DFT results

A titanium–silicon defect pair (TiAl–SiAl) in aluminum nitride AlN (charge -1, spin 3/2, about C1 symmetry, nucleus: Al with 4 N at 1.89 to 1.96 Å, 2.87 Å from the atom with the most spin) was studied in HSE, where its quadrupole coupling eQVzz/h of ²⁷Al equals -4.65 MHz, its field-gradient asymmetry η equals 0.15, its net spin on the atom (in its Voronoi cell) equals 0.172 electrons, its net s spin on the atom (in its PAW sphere) equals 0.005 electrons, its net p spin on the atom (in its PAW sphere) equals 0.023 electrons and its net d spin on the atom (in its PAW sphere) equals 0.018 electrons. Within HSE, Ta on Al's site in alpha-Al2O3 [R-3c] (charge -3, spin 1/2, about C1 symmetry, nucleus: Al with 3 O at 1.83 to 1.93 Å, 2.54 Å from the atom with the most spin) (remark: this charge is never the stable one) is found to have a quadrupole coupling eQVzz/h of ²⁷Al of 11.3 MHz, a field-gradient asymmetry η of 0.20, a net spin on the atom (in its Voronoi cell) of -0.001 electrons, a net s spin on the atom (in its PAW sphere) of -0.002 electrons and a net p spin on the atom (in its PAW sphere) of -0.002 electrons.